MgNi [Pm-3m, no. 221] by GGA-PBEsol → average DOS within approximately ±0.4 eV of the Fermi level 0.482 states/eV per atom
TaIrO4 [Pmn21], La substituting for Ta, 1 in 4 by GGA-PBE → average DOS within approximately ±0.4 eV of the Fermi level 0.269 states/eV per atom
BiCu4As3S4 [Pm, no. 6] by GGA-PBE → average DOS within approximately ±0.4 eV of the Fermi level 0.129 states/eV per atom
ZrHf4C5 [C2/m, no. 12], neutral Va_{Hf} center (site 2 of 2), 30-site supercell by r2SCAN+rVV10 → average DOS within approximately ±0.4 eV of the Fermi level 0.279 states/eV per atom
GeSiCSn [R3m] by GGA-PBE → average DOS within approximately ±0.4 eV of the Fermi level 0.056 states/eV per atom
CoFe2Mn [P4mm, no. 99], Ti_{Mn} center, x_Ti = 25% by GGA-PBE → average DOS within approximately ±0.4 eV of the Fermi level 0.796 states/eV per atom, near-EF spin polarization 25.41 %, net magnetic moment of the simulation cell (spin only) 28.82 Bohr magnetons, maximum local spin moment 2.572 Bohr magnetons
WHfO5 [Pm, no. 6], neutral W_{i} center, 28-site supercell by r²SCAN → average DOS within approximately ±0.4 eV of the Fermi level 0.279 states/eV per atom
rock salt VC, neutral Va_{C} center, 32-site supercell by GGA-PBE → average DOS within approximately ±0.4 eV of the Fermi level 0.520 states/eV per atom
InHf2N3 [Immm, no. 71] by GGA-PBEsol → average DOS within approximately ±0.4 eV of the Fermi level 0.297 states/eV per atom, polarization-averaged intraband plasma energy 5.122 eV, ρ0λ averaged over transport directions 13.39 10⁻¹⁶ Ω m², mixing enthalpy with respect to Fm-3m HfN and Fm-3m InN 194.8 meV per atom
SnGeSe4 [P-3m1, no. 164] by DFT-LDA → average DOS within approximately ±0.4 eV of the Fermi level 0.284 states/eV per atom
Mo5Ti3N8 [Pmm2, no. 25], H_{N} center (site 4 of 4), x_H = 6.25% by GGA-PBE → average DOS within approximately ±0.4 eV of the Fermi level 0.387 states/eV per atom
PtCuAsS2 [Cmc21] by revPBE → average DOS within approximately ±0.4 eV of the Fermi level 0.198 states/eV per atom